Computed values

Formula	Symmetry	System	Theory	Remark	Result
MnSi2 (manganese disilicide)	-	slab cut parallel to the (001) plane, thickness t ≈ 15 Å	HSEsol	-	net magnetic moment 0.58 μB/atom
tetragonal AlPt2CaSi	P4/nmm, no. 129	(100) slab, film thickness 8.3 Å	r2SCAN meta-GGA	-	density of states within about 0.2 eV of the Fermi level 0.447 states/eV per atom
monoclinic AlGa5P4As2	Pm, no. 6	Pb substitutional on Ga (site 3 of 5), dopant: Pb, 10%	HSE06 hybrid DFT	-	calculated widest gap near the Fermi level 0.808 eV; calculated gap between filled and empty levels 0.000 eV
orthorhombic CoW3Mo2Ta6	Immm, no. 71	-	PET-OMat-S (machine-learned potential)	-	volume 16.6 Å³/atom
orthorhombic Al3PtRu2	Cmmm, no. 65	Ni substitutional on Al (14-fold site), 1 in every 12 substituted	HSE06 hybrid DFT	-	substitution energy 2.88 eV
monoclinic Cd3SeTe2	P2, no. 3	neutral vacancy on the Te sublattice (site 3 of 3), relative to the pure elements, supercell of 24 atoms	r2SCAN meta-GGA	-	formation energy 2.70 eV
rhombohedral Al4CuCoTi2	R-3m, no. 166	neutral Cu-on-Ti antisite defect, 32-site supercell	DFT (PBEsol)	-	density of states within about 0.4 eV of the Fermi level 0.713 states/eV per atom
hexagonal VS (vanadium(II) sulfide)	P-6m2, no. 187	neutral interstitial B atom, supercell of 36 atoms, under sulfur-rich conditions	r²SCAN-L	doubtful: it includes the strain energy of another functional's geometry	formation energy 4.19 eV
cubic NbRb2Cl6	Fm-3m, no. 225	(111) slab, film thickness 11.5 Å	r²SCAN+SOC	-	work function 3.96 eV
L12 PtFe3	-	Nb substitutional on Pt, 1 in every 8 substituted	r2SCAN meta-GGA	-	density of states within about 0.4 eV of the Fermi level 0.884 states/eV per atom; spin polarisation near the Fermi level -65.46 %; net spin moment of the cell 71.85 μB; largest spin moment on one atom 3.066 μB
rhombohedral KLaS2 (potassium lanthanum sulfide)	R-3m, no. 166	(11-20) slab, film thickness 10.6 Å	DFT (PBEsol)	-	electron affinity 2.17 eV
orthorhombic MoZrGe	Pnma, no. 62	(010) slab, film thickness 5.3 Å	DFT (PBEsol)	-	surface energy 2.54 J/m2